Computed values

- cubic perovskite RbHgF3: PBE energy of formation -2.0 eV per atom